* MgLaNi2Sb2 (space group P-3m1): DFT-r2SCAN ΔHf -0.69 eV/atom
* orthorhombic CdBa2Te3 (space group No. 62): MACE-MPA-0 (machine-learned potential) ΔHf -1.36 eV/atom
* tetragonal HfRu2Ge2 (space group No. 139): DFT (LDA) (remark: doubtful: it includes the strain energy of another functional's geometry) ΔHf -0.32 eV/atom
* tetragonal VTaNb2Ge4Sb4 (space group No. 107): DFT-PBEsol ΔHf -0.33 eV/atom
* monoclinic SnCdCs2TeSe3 (space group No. 4): DFT-r2SCAN ΔHf -0.96 eV/atom
* Sr2NiF6 (space group P-3m1): WC (remark: doubtful: it includes the strain energy of another functional's geometry) ΔHf -3.10 eV/atom
* trigonal Cu4Ni5Ge2Sb (space group No. 156): MACE-MPA-0 (machine-learned potential) (remark: doubtful: the cells may differ in a second way, such as a distortion that only some of them made, so their differences needn't come from the stated change) ΔHf -0.07 eV/atom
* trigonal Ga3Sb4BN8 (space group No. 156): PET-OMat-S (machine-learned potential) ΔHf 0.24 eV/atom
* C14H12N2Se4 (space group P-1): r2SCAN+D4 ΔHf 0.05 eV/atom
* orthorhombic AgPd6Hf (space group No. 38): BEEF-vdW (remark: doubtful: it includes the strain energy of another functional's geometry) ΔHf -0.44 eV/atom
* tetragonal Ni5CuSb2 (space group No. 139): DFT (LDA) (remark: doubtful: it includes the strain energy of another functional's geometry) ΔHf -0.11 eV/atom
* monoclinic Pt2VSe3Te3 (space group No. 8): PET-OMat-S (machine-learned potential) (remark: doubtful: it includes the strain energy of another functional's geometry) ΔHf -0.35 eV/atom
* orthorhombic MgAsF5 (space group No. 71): DFT-PBEsol ΔHf -2.56 eV/atom
* hexagonal Ga2Ag3Sr (space group No. 191): rMS-RPBEl ΔHf -0.28 eV/atom
* tetragonal Sn4LiKBr10 (space group No. 97): DFT-r2SCAN ΔHf -1.16 eV/atom
* Pd8Si2Bi (space group C2/m): SevenNet-0 (machine-learned potential) (remark: doubtful: it relaxed to a cell whose proportions differ from the given one's by over 8%) ΔHf -0.51 eV/atom